Calculated properties

r²SCAN0 predicts that Hf₂ZrO₆ in I4₁/amd, #141 has a calculated band gap of 6.99 eV.
r²SCAN+rVV10 predicts that SrCdSi in F4̄3m, #216 has a bulk modulus of 44 GPa.
a learned potential, harmonic, on a structure that the potential relaxed and DFT didn't predicts that La₄Ni₂TiSnO₁₂ in P1̄, #2 has a lowest optical phonon at Γ (negative if imaginary) by a learned potential of -146 cm⁻¹, a highest phonon at Γ without the LO shift by a learned potential of 732 cm⁻¹, a lowest phonon among the waves that double the cell (negative if imaginary) by a learned potential of -146 cm⁻¹, a most imaginary phonon (negative, or 0 if there is none) by a learned potential of -146 cm⁻¹ and a top of the phonon spectrum by a learned potential of 735 cm⁻¹.
DD-r²SCANH with spin-orbit coupling gives BaTiO(BO₃)F in P6₃, #173 a calculated band gap of 7.41 eV.